Computed values

DFT-HSE06 gives NbWMo2Si8 in P4/mmm a calculated band gap of 0.00 eV. r2SCAN+rVV10 predicts that NiTa$_{5}$ in C2/m has a calculated band gap of 0.00 eV. DFT-r2SCAN gives InPdHf$_{2}$ in P4/mmm (fixed Hf$_{2}$CuIn cell) a calculated band gap of 0.00 eV. AM05 predicts that Cd$_{5}$STe$_{4}$ in I$\bar{4}$ has a calculated band gap of 0.81 eV. HSE12s gives Fe$_{2}$YP$_{2}$ in I4/mmm (fixed YRu$_{2}$P$_{2}$ cell) a calculated band gap of 0.00 eV. r2SCAN+SOC predicts that Ti$_{2}$NbHfN$_{2}$ in Pm has a calculated band gap of 0.00 eV. SCAN0 gives CdZn$_{3}$O$_{2}$SeS in P1 a calculated band gap of 2.72 eV. DFT-HSE06 gives Ga$_{4}$BAs$_{5}$ in R3m ([11$\bar{2}$0] axis strained uniaxially by +0.5%) a calculated band gap of 0.60 eV. optB88-vdW gives BaCaZn2Ga2 in P-3m1 a calculated band gap of 0.00 eV. DFT (LDA) predicts that FeCo4Mn in P6/mmm (remark: doubtful) has a calculated band gap of 0.00 eV. DFT (LDA) gives 1T-niobium ditelluride in P$\bar{3}$m1 a calculated band gap of 0.00 eV. When NbTe2 (phase not stated) is measured, the band gap is 0 eV (metallic, no gap). DFT-PBEsol gives ZnPdBaSi in R3m a calculated band gap of 0.00 eV. vdW-DF-cx gives AgInTe2 in I-42m a calculated band gap of 0.97 eV. In experiments on AgInTe2 (I-42d), the band gap is 0.99 eV (300 K, indirect, absorption). DFT (LDA) gives VCsOBrCl$_{3}$ in P1 (biaxially strained by +1% in the (100) plane) a calculated band gap of 0.82 eV. DFT-r2SCAN predicts that CrSbF$_{6}$ in R$\bar{3}$ (+4.5% shear deformation between [1$\bar{1}$00] and [0001]) (remark: doubtful: it relaxed to a cell whose proportions differ from the given one's by over 8%) has a calculated band gap of 2.60 eV. DFT-HSE06 predicts that Ir2Pd3 in C2/m has a calculated band gap of 0.00 eV.